First-principles data

With GGA-PBEsol, we obtain for AlCuNiNb [F4̄3m] a volume of 13 Å³ per atom.
Calculations on a (112̄0)-oriented surface of PtCaAs [P6̄m2] (6.3-Å-thick slab) with SG4 (remark: doubtful: it includes the strain energy of another functional's geometry) yield a surface energy of 1.1 J/m².
Calculations on iron-site cobalt in GaFe₃Si₂ [P6/mmm] (5.56% Co substitution) with PBEsol+DMFT yield a largest lasting moment of a d shell in the paramagnet of 1.015 μB and a largest instantaneous moment of a d shell of 1.892 μB.
Calculations on a thin (110)-oriented layer of Mo₃W₂ (~9 Å thick) with GGA-PBEsol yield a lattice constant a of 4.438 Å, a lattice constant b of 15.70 Å, a mean distance to the nearest neighbour of 2.651 Å and a height between the outermost atoms of 6.542 Å.
Calculations on a (100)-oriented surface of Nb₃Ge₂ [P4/mbm] (3.4-Å-thick slab) with GGA-PBEsol yield a surface energy of 2.5 J/m².
With r²SCAN, we obtain for a thin (110)-oriented layer of AuMgBa₂ (approximately 8 Å thick, indexed in the ordered unit cell, with Cu on the outermost Au sites) a work function of 2.3 eV.
With BEEF-vdW, we obtain for Hf2TiRu [P4/mmm] a volume of 18 Å³ per atom.
With GGA-PBEsol, we obtain for In₂Ti₆O [P3̄m1] a formation energy of -0.8 eV per atom.